Simulation summary

Compound  Symmetry  Method  Remark  Heat of formation [eV per atom]
intermetallic Ta5Ru6Pt  Immm  r²SCAN+SOC  doubtful: it includes the strain energy of another functional's geometry  -0.44
W6Se3S  Amm2  rev-vdW-DF2  doubtful: it includes the strain energy of another functional's geometry  0.08